amorphous InGaZnO4 of low density (5.53 g/cm³), In atom (bonded to 6 O at 2.06 to 2.40 Å), defect-free, quenched sample 6 by r2SCAN with semicore states (remark: such values missed their lab check, which had only other elements; a learned potential made the glass) => ¹¹⁵In quadrupolar coupling constant C_Q 226 MHz